formula, case, functional, ⁶⁹Ga quadrupolar coupling constant CQ [MHz], asymmetry parameter of the electric-field-gradient (EFG) tensor, atomic spin population (Voronoi partitioning) [electrons], s contribution to the site's PAW-sphere spin magnetisation [electrons], site-projected net spin of p character (PAW sphere) [electrons], integrated d spin density inside the atomic PAW sphere [electrons]
gallium(III) nitride (GaN), "gallium-site aluminum paired with gallium-site lithium (Al_{Ga}–Li_{Ga}), charge -1, spin 1/2, about C1 symmetry, nucleus: Ga with 4 N at 1.93 to 1.97 Å, 1.94 Å from the atom with the most spin", DFT-HSE06, 15.8, 0.28, -0.006, -0.005, -0.011, 0.008